Simulation summary

the protonolysis reaction SiH₃N(CH₃)₂(g) + PH₃(g) → CH₃N(CH₃)SiH₂PH₂(g) + H₂(g) was studied in CCSD(T)//ωB97X-D3(BJ) (remark: the same calculation in ωB97M-V missed its lab check on activation energies), where its ΔH‡(298 K) relative to separated reactants on the singlet surface equals 221.0 kJ mol⁻¹.
Within ωB97M-V//ωB97X-D3(BJ), the protonolysis reaction GeH₃OH(g) + H₂O(g) → GeH₂(OH)₂(g) + H₂(g) (remark: this method missed its lab check on activation energies) is found to have a ΔH‡(298 K) relative to separated reactants on the singlet surface of 156.6 kJ mol⁻¹.
Within ωB97M-V//ωB97X-D3(BJ), the gas-phase oxygen transfer Ru(CH3)Cp(CO) + N2O → RuO(CH3)Cp(CO) + N2 (remark: this method missed its lab check on activation energies; spin-contaminated; a far lower saddle may exist) is found to have a ΔH‡(298 K) relative to separated reactants on the singlet surface of 59.6 kJ mol⁻¹.
Within PW6B95-D3(BJ)//ωB97X-D3(BJ), NbI₅ + SiH(CH₃)₃ → NbHI₄ + SiI(CH₃)₃ (gas-phase ligand exchange) (remark: not checked against measurements) is found to have a ΔH‡(298 K) relative to separated reactants on the singlet surface of 24.6 kJ mol⁻¹.
Within PBE0-D3(BJ)//ωB97X-D3(BJ), the gas-phase abstraction BCl3 + GeH3 → BCl2 + GeH3Cl (remark: the same calculation in ωB97M-V missed its lab check on activation energies; the saddle lies below the separated products) is found to have an enthalpy of activation at 298 K (doublet pathway, from separated reactants) of 76.4 kJ mol⁻¹.
the O-transfer channel of the gas-phase IrCl(CO)₃ + N₂O reaction leading to IrOCl(CO)₃ + N₂ was studied in PW6B95-D3(BJ)//ωB97X-D3(BJ) (remark: the same calculation in ωB97M-V missed its lab check on activation energies; part of the path wasn't followed, so the barrier may be higher; a far lower saddle may exist), where its ΔH‡(298 K) relative to separated reactants on the singlet surface equals 199.9 kJ mol⁻¹.
the gas-phase protolysis RhCl3 + (CH3)2NNH2 → Rh(CH3N(CH3)NH)Cl2 + HCl was studied in r²SCAN-D4//ωB97X-D3(BJ) (remark: the same calculation in ωB97M-V missed its lab check on activation energies; the saddle lies below the separated products; a ground state's spin is unsure), where its ΔH‡(298 K) relative to separated reactants on the singlet surface equals -158.4 kJ mol⁻¹.
Within PW6B95-D3(BJ)//ωB97X-D3(BJ), RuOF₄ + HF → Ru(OH)F₅ (addition, gas phase) (remark: not checked against measurements; spin-contaminated) is found to have an enthalpy barrier at 298 K with respect to the free reactants on the triplet potential energy surface of 122.8 kJ mol⁻¹.
the protonolysis reaction SiH₂I₂(g) + CH₃SH(g) → SiH₂ISCH₃(g) + HI(g) was studied in CCSD(T)//ωB97X-D3(BJ) (remark: the same calculation in ωB97M-V missed its lab check on activation energies; part of the path wasn't followed, so the barrier may be higher; its basis overbinds saddles with such heavy atoms, so the barrier is probably too low), where its ΔH‡(298 K) relative to separated reactants on the singlet surface equals 72.6 kJ mol⁻¹.
Within PBE0-D3(BJ)//ωB97X-D3(BJ), the gas-phase oxygen transfer TaHCp2 + N2O → TaH(O)Cp2 + N2 (remark: the same calculation in ωB97M-V missed its lab check on activation energies; strong spin-orbit coupling is left out; a far lower saddle may exist) is found to have a ΔH‡(298 K) relative to separated reactants on the singlet surface of -7.2 kJ mol⁻¹.
Within PBE0-D3(BJ)//ωB97X-D3(BJ), the gas-phase oxidative addition IrH(CO)3 + SiH2Cl2 → IrH(SiH2Cl)Cl(CO)3 (remark: the same calculation in ωB97M-V missed its lab check on activation energies) is found to have a ΔH‡(298 K) relative to separated reactants on the singlet surface of 47.7 kJ mol⁻¹.
the protolysis reaction TaBr₅(g) + (CH₃)₃CNH₂(g) → Ta((CH₃)₃CNH)Br₄(g) + HBr(g) was studied in r²SCAN-D4//ωB97X-D3(BJ) (remark: the same calculation in ωB97M-V missed its lab check on activation energies), where its ΔH‡(298 K) relative to separated reactants on the singlet surface equals 30.8 kJ mol⁻¹.
the gas-phase protolysis MoO2I2 + (CH3)3CNH2 → MoO2((CH3)3CNH)I + HI was studied in ωB97M-V//ωB97X-D3(BJ) (remark: this method missed its lab check on activation energies), where its ΔH‡(298 K) relative to separated reactants on the singlet surface equals 37.1 kJ mol⁻¹.
RuOF₄ + H₂S → Ru(OH)(SH)F₄ (addition, gas phase) was studied in PW6B95-D3(BJ)//ωB97X-D3(BJ) (remark: not checked against measurements; spin-contaminated; a far lower saddle may exist), where its enthalpy barrier at 298 K with respect to the free reactants on the triplet potential energy surface equals 78.6 kJ mol⁻¹.
Within PBE0-D3(BJ)//ωB97X-D3(BJ), the homogeneous gas reaction in which MoCl₄ oxidatively adds H₂S to afford MoH(SH)Cl₄ (remark: the same calculation in ωB97M-V missed its lab check on activation energies) is found to have an enthalpy barrier at 298 K with respect to the free reactants on the triplet potential energy surface of 216.3 kJ mol⁻¹.
Within ωB97M-V//ωB97X-D3(BJ), WOF₄ + SiH₂I₂ → WOF₃I + SiH₂FI (gas-phase ligand exchange) (remark: not checked against measurements) is found to have a ΔH‡(298 K) relative to separated reactants on the singlet surface of 49.3 kJ mol⁻¹.
the gas-phase protolysis AlH(CH3)2 + (CH3)2NNH2 → AlH(CH3N(CH3)NH)(CH3) + CH4 was studied in PBE0-D3(BJ)//ωB97X-D3(BJ) (remark: the same calculation in ωB97M-V missed its lab check on activation energies), where its ΔH‡(298 K) relative to separated reactants on the singlet surface equals -2.0 kJ mol⁻¹.
the gas-phase abstraction Ru(EtCp)(dmpd) + F → Ru(cyclo[C(CHCH3)CHCHCHCH])(dmpd) + HF (dmpd: 2,4-dimethylpentadienyl) was studied in ωB97M-V//ωB97X-D3(BJ) (remark: this method missed its lab check on activation energies), where its enthalpy of activation at 298 K (doublet pathway, from separated reactants) equals -127.9 kJ mol⁻¹.
the homogeneous gas reaction in which Pt(CH₃)₂(CO)₂ oxidatively adds CH₃CH₂I to afford Pt(C₂H₅)(CH₃)₂I(CO)₂ was studied in PBE0-D3(BJ)//ωB97X-D3(BJ) (remark: the same calculation in ωB97M-V missed its lab check on activation energies; backside and radical paths weren't searched), where its ΔH‡(298 K) relative to separated reactants on the singlet surface equals 190.4 kJ mol⁻¹.
the gas-phase ligand exchange ZnCl2 + SiH(CH3)3 → ZnHCl + SiCl(CH3)3 was studied in ωB97M-V//ωB97X-D3(BJ) (remark: not checked against measurements), where its ΔH‡(298 K) relative to separated reactants on the singlet surface equals 74.5 kJ mol⁻¹.
SiH₂I₂ + BBr₃ → SiHBrI₂ + BHBr₂ (gas-phase ligand exchange) was studied in ωB97M-V//ωB97X-D3(BJ) (remark: not checked against measurements), where its ΔH‡(298 K) relative to separated reactants on the singlet surface equals 77.8 kJ mol⁻¹.
Within PW6B95-D3(BJ)//ωB97X-D3(BJ), the gas-phase reaction MoCp2 + Si(OH)(OSiH3)3 → MoH(OSi(OSiH3)3)Cp2 (second reactant: a molecular model of a lone silanol; surface modeled: silica) (remark: not checked against measurements) is found to have an enthalpy barrier at 298 K with respect to the free reactants on the triplet potential energy surface of 61.8 kJ mol⁻¹.
the gas-phase insertion NiCl2 + SiF2 → Ni(SiClF2)Cl was studied in r²SCAN-D4//ωB97X-D3(BJ) (remark: the same calculation in ωB97M-V missed its lab check on activation energies; spin-contaminated), where its ΔH‡(298 K) relative to separated reactants on the singlet surface equals 3.2 kJ mol⁻¹.
WOF₄ + BCl₃ → W(BCl₂O)ClF₄ (addition, gas phase) was studied in PW6B95-D3(BJ)//ωB97X-D3(BJ) (remark: not checked against measurements), where its ΔH‡(298 K) relative to separated reactants on the singlet surface equals 49.6 kJ mol⁻¹.
the gas-phase protolysis Pt(CH3)2(cod) + H2O2 → Pt(CH3)(OOH)(cod) + CH4 (cod: 1,5-cyclooctadiene) was studied in PW6B95-D3(BJ)//ωB97X-D3(BJ) (remark: the same calculation in ωB97M-V missed its lab check on activation energies), where its ΔH‡(298 K) relative to separated reactants on the singlet surface equals 107.9 kJ mol⁻¹.
the gas-phase reaction MoCp2 + SiH3NHSiH3 → MoH(N(SiH3)2)Cp2 (second reactant: a molecular model of an imide bridge; surface modeled: silicon nitride) was studied in PW6B95-D3(BJ)//ωB97X-D3(BJ) (remark: not checked against measurements), where its ΔH‡(298 K) relative to separated reactants on the singlet surface equals 27.9 kJ mol⁻¹.
the gas-phase protolysis WF6 + CH3SH → W(CH3S)F5 + HF was studied in ωB97M-V//ωB97X-D3(BJ) (remark: this method missed its lab check on activation energies), where its ΔH‡(298 K) relative to separated reactants on the singlet surface equals 94.9 kJ mol⁻¹.
the homogeneous gas reaction in which CoCl₂ oxidatively adds CH₄ to afford CoH(CH₃)Cl₂ was studied in PBE0-D3(BJ)//ωB97X-D3(BJ) (remark: the same calculation in ωB97M-V missed its lab check on activation energies), where its enthalpy of activation at 298 K (doublet pathway, from separated reactants) equals 217.3 kJ mol⁻¹.
Within PW6B95-D3(BJ)//ωB97X-D3(BJ), the protonolysis reaction SiH(CH₃)₃(g) + CH₃CH₂OH(g) → SiH(CH₃)₂(OCH₂CH₃)(g) + CH₄(g) (remark: the same calculation in ωB97M-V missed its lab check on activation energies) is found to have a ΔH‡(298 K) relative to separated reactants on the singlet surface of 171.8 kJ mol⁻¹.
Within ωB97M-V//ωB97X-D3(BJ), the gas-phase abstraction Ru(cymene)(tmm) + F → Ru(cyclo[C(CH(CH3)2)CHCHC(CH2)CHCH])(tmm) + HF (cymene: p-cymene, tmm: trimethylenemethane) (remark: this method missed its lab check on activation energies) is found to have an enthalpy of activation at 298 K (doublet pathway, from separated reactants) of -158.3 kJ mol⁻¹.
Within r²SCAN-D4//ωB97X-D3(BJ), the protonolysis reaction SiH(OCH₃)₃(g) + H₂(g) → SiH₂(OCH₃)₂(g) + CH₃OH(g) (remark: the same calculation in ωB97M-V missed its lab check on activation energies) is found to have a ΔH‡(298 K) relative to separated reactants on the singlet surface of 207.0 kJ mol⁻¹.
Within CCSD(T)//ωB97X-D3(BJ), the gas-phase ligand exchange SnH2(CH3)2 + BH3 → SnH3(CH3) + BH2CH3 (remark: not checked against measurements; its basis overbinds saddles with such heavy atoms, so the barrier is probably too low) is found to have a ΔH‡(298 K) relative to separated reactants on the singlet surface of 30.9 kJ mol⁻¹.